CsNiPdF6 (C2, No. 5); r2SCAN+U; F 2p orbital occupancy per atom 5.6; DOS-weighted average of E − E_VBM over occupied F 2p states -3.87 eV
Y3Ga5O12 (Ia-3d, No. 230); r²SCAN; m_e* (DOS) 0.35 m_0; conduction-band effective DOS at room temperature 5.1e+18 cm^-3; energy of the next conduction band above the lowest one 1.08 eV; hole mass 5.8 m_0; density of states effective mass of holes 14 m_0; effective density of states at the valence band edge at room temperature 1.4e+21 cm^-3